DFT results

Compound  Symmetry  System  Method  Remark  Result
tetragonal MoCuNi<sub>2</sub>  I-4m2  -  AM05  -  near-Fermi-level density of states (DOS, window half-width ≈ 0.2 eV) 1.038 states/eV per atom; average band velocity magnitude at E<sub>F</sub> 2.178 10⁵ m/s
orthorhombic Ir<sub>2</sub>Ni  Immm  -  r2SCAN+SOC  -  near-Fermi-level density of states (DOS, window half-width ≈ 0.2 eV) 1.066 states/eV per atom; average band velocity magnitude at E<sub>F</sub> 3.529 10⁵ m/s
hexagonal NbNiSi  P6<sub>3</sub>mc  -  LDA  -  near-Fermi-level density of states (DOS, window half-width ≈ 0.2 eV) 0.604 states/eV per atom
tetragonal ZrTi<sub>2</sub>CuO  I4/mcm  cell parameters taken from ZrTi<sub>2</sub>PdO  HISS  -  near-Fermi-level density of states (DOS, window half-width ≈ 0.2 eV) 0.516 states/eV per atom
hexagonal Zr<sub>2</sub>TaB<sub>6</sub>  P6/mmm  -  LDA (VWN)+SOC  -  near-Fermi-level density of states (DOS, window half-width ≈ 0.2 eV) 0.199 states/eV per atom
cubic Ir<sub>7</sub>Cd  Fm-3m  -  PBEsol  doubtful  near-Fermi-level density of states (DOS, window half-width ≈ 0.2 eV) 0.794 states/eV per atom
rock-salt zirconium monophosphide  -  -  r²SCAN  -  near-Fermi-level density of states (DOS, window half-width ≈ 0.2 eV) 0.459 states/eV per atom; average band velocity magnitude at E<sub>F</sub> 8.008 10⁵ m/s; directionally averaged bare plasma frequency 6.675 eV; directionally averaged resistivity–mean free path product 9.555 10⁻¹⁶ Ω m²
trigonal Ca<sub>2</sub>Au<sub>3</sub>  P-3m1  -  HISS  -  near-Fermi-level density of states (DOS, window half-width ≈ 0.2 eV) 0.312 states/eV per atom; C11 54.38 GPa; C12 43.33 GPa; C13 28.31 GPa; C33 86.32 GPa; C44 1.78 GPa